DFT results

SCAN+rVV10 gives CdKSbBr$_{5}$Cl in P1 (remark: doubtful: it includes the strain energy of another functional's geometry) a formation energy of -1.3 eV per atom.